| crystal | space group | case | method | result |
|---|---|---|---|---|
| Cr3Pd | No. 223 | - | DFT-PBEsol | D(E) averaged from about 0.4 eV below to about 0.4 eV above E_F 1.369 states/eV per atom |
| ZrPd14Sn | No. 123 | neutral palladium vacancy (site 1 of 5), calculated in a cell of 32 atoms | r2SCAN+SOC | D(E) averaged from about 0.4 eV below to about 0.4 eV above E_F 0.932 states/eV per atom |
| La6Al2O | Fm-3m | neutral La vacancy, 36-atom cell | DFT-PBEsol | D(E) averaged from about 0.4 eV below to about 0.4 eV above E_F 1.084 states/eV per atom |
| BaAg2BiAs | P4/nmm | Rb substituting for Ba, 1 in 8 | DFT-HSE06 | D(E) averaged from about 0.4 eV below to about 0.4 eV above E_F 0.228 states/eV per atom |
| Ti2NbGe2 | No. 127 | neutral germanium vacancy, calculated in a cell of 40 atoms | DFT-r2SCAN | D(E) averaged from about 0.4 eV below to about 0.4 eV above E_F 0.590 states/eV per atom |
| L10 VIr | - | gold replacing vanadium, substitution level 1/16 | DFT-HSE06 | D(E) averaged from about 0.4 eV below to about 0.4 eV above E_F 0.712 states/eV per atom |
| Ti5Ga2Sn | No. 69 | antimony replacing tin, substitution level 1/4 | r2SCAN-L | D(E) averaged from about 0.4 eV below to about 0.4 eV above E_F 1.244 states/eV per atom |
| CuSbF6 | P-31c | Zn substituting for Cu, 1 in 6 | DFT (LDA) | D(E) averaged from about 0.4 eV below to about 0.4 eV above E_F 0.194 states/eV per atom |
| NiAg4Al5 | No. 6 | indium replacing aluminum (site 1 of 5), substitution level 1/20 | DFT-r2SCAN | D(E) averaged from about 0.4 eV below to about 0.4 eV above E_F 0.266 states/eV per atom |
| TaRhCu4 | No. 216 | - | DFT-PBEsol | D(E) averaged from about 0.4 eV below to about 0.4 eV above E_F 0.418 states/eV per atom; modulus of rigidity (Hill average) 92.36 GPa; E_VRH 243.2 GPa; elastic stiffness constant C11 361.0 GPa; elastic stiffness constant C12 150.5 GPa; elastic stiffness constant C44 84.65 GPa |
| cubic BaMoO3 | - | selenium replacing molybdenum, doped with 12.5% selenium | r2SCAN+SOC | D(E) averaged from about 0.4 eV below to about 0.4 eV above E_F 0.366 states/eV per atom |
| A15 V3Al | - | titanium replacing aluminum, substitution level 1/8 | DFT-HSE06 | D(E) averaged from about 0.4 eV below to about 0.4 eV above E_F 0.651 states/eV per atom; spin polarisation near the Fermi level -36.35 %; largest local spin magnetic moment μ_spin 0.584 Bohr magnetons |
| Ba6RhSb2 | No. 157 | neutral rhodium self-interstitial, calculated in a cell of 27 atoms | vdW-DF-C09 | D(E) averaged from about 0.4 eV below to about 0.4 eV above E_F 0.647 states/eV per atom |
| WPd12 | No. 204 | - | DFT-HSE06 | D(E) averaged from about 0.4 eV below to about 0.4 eV above E_F 0.694 states/eV per atom |
| HfZr5N3 | No. 65 | neutral zirconium vacancy (site 2 of 4), calculated in a cell of 36 atoms | DFT-HSE06 | D(E) averaged from about 0.4 eV below to about 0.4 eV above E_F 0.426 states/eV per atom |
| LaPdBi2 | No. 12 | tin replacing bismuth (4-fold site), substitution level 1/16 | DFT-HSE06 | D(E) averaged from about 0.4 eV below to about 0.4 eV above E_F 0.413 states/eV per atom |